First-principles data

crystal & symmetry & system & theory & remark & result \\
\hline
Zn-doped GaAlAs$_2$ (P-4m2, 6.25% of Al sites substituted, 6.8×10²⁰ cm⁻³) & - & ordered-alloy model without spin-orbit coupling, periodic arrangement of neutral dopant atoms, undoped bulk r2SCAN cell dimensions & r2SCAN & not checked against measurements & depth of E$_F$ below the valence-band edge for rigid undoped-host bands with the same hole count 0.186 eV; DOS(E$_F$) of the pristine host under equivalent rigid-band hole doping 5.9e+21 per eV per cm³ \\
second transition state for Ga–O bond cleavage in the Ga$_2$O$_3$ cluster model Ga(OH)F(H$_2$O)-OGa(OH)$_2$(H$_2$O) by HF and H$_3$O⁺ in aqueous solution & - & 3 further explicit waters, etchant at 1 mol/L, its parts already together, a path on which the metal first binds the new group; at this point: H transfer & ωB97M-V/SMD//B3LYP-D4 & - & WBI(Ga–O_leaving) 0.32; IAO charge on the central Ga atom 1.39 e; IAO atomic charge on the departing O atom -0.70 e \\
amorphous Ga-Zn oxide (Ga:Zn = 5:1) & - & O atom (bonded to 3 Ga; 2.80 Å from the defect) at an O vacancy holding two H (charge +2; as one H on metal and a hydroxyl; the missing O was bonded to 3 Ga; nearest metals Ga at 1.8 Å, Ga at 2.0 Å, Ga at 2.2 Å, Ga at 3.1 Å and Zn at 3.6 Å) & LAK on r²SCAN geometries & such values missed their lab check; a learned potential made the glass & oxygen-17 quadrupolar coupling C_Q 5.06 MHz \\
otherwise H-terminated Si(001)-(2×1) & - & reaction Ga(CH3)2* + H* → GaCH3* + CH4(g) (elimination from an adsorbed fragment; the group's CH3 leaves with the other site's H, and its Ga atom bonds to that site) at the two atoms of one dimer (Si-Ga(CH3)2 and Si-H), simulation cell of area 2.36 nm² & r²SCAN+rVV10 & its k-points omit Γ, so the gap may be too wide & highest occupied level of the slab relative to the vacuum level before the reaction -5.24 eV; energy of the slab's lowest unoccupied state relative to the vacuum level before reaction -3.27 eV; E$_{HOMO}$ (slab, vs. vacuum, after reaction, any gas product removed) -5.02 eV \\
TaN & P-62m & vacancy-mediated migration of Ge, Ta-site species + V_Ta pair, chemical-potential range cut off by elemental precipitation or spontaneous vacancies, stability against other compounds not imposed & r2SCAN & this method missed its lab check; may not be converged with the cell's size; a structure wasn't relaxed in its final electronic state; diffusion in real samples may be far faster & E$_a$ for diffusion, equilibrium c$_v$, Ta-rich 7.07 eV; E$_a$ for diffusion, equilibrium c$_v$, N-rich 4.37 eV \\
dried a-SiO$_2$ slab with a free OH coverage of 1.4 nm⁻² and strained Si exposed at the surface & - & C atom (bonded to 3 H and N; C-N 1.50 Å) of intact adsorbed Hf(NEtMe)4, surface coverage 0.69 nm⁻² & r²SCAN ΔSCF on r²SCAN+rVV10 geometries & not checked against measurements; one small patch, and a learned potential made the glass; the surface is metastable, as it has a lower form; at best metastable, as a reacted form is lower & C 1s CLS referenced to C bonded to 3 H and N in free Hf(NMeEt)4, average of 4 like atoms 0.83 eV; initial-state part of the C 1s shift relative to C bonded to 3 H and N in gaseous Hf(NEtMe)4, a mean over 4 such atoms 1.54 eV; screening contribution to the C 1s CLS relative to gas-phase TEMAHf (C bonded to 3 H and N, averaged over 4 such atoms) -0.71 eV \\
Lu on W's site in free-standing monolayer 2H-WS2 & - & - & rev-vdW-DF2 & not checked against measurements & ΔH$_f$(q = 0) vs hcp Lu and bcc W 0.67 eV \\
reaction Co(EtCp)2(g) + 5 HCHO(g) → Co(s) + 2 cyclo[C(CHCH3)CHCHCHCH](g) + 5 CO(g) + 6 H2(g) & - & - & r²SCAN+rVV10//rev-vdW-DF2 & this method missed its lab check, putting depositions too far uphill & electronic contribution to the reaction energy 4.68 eV; free energy change of the reaction at 200 °C, 1 bar of each gas -0.92 eV; free energy change of the reaction at 300 °C, 1 bar of each gas -1.85 eV; free energy change of the reaction at 400 °C, 1 bar of each gas -2.79 eV \\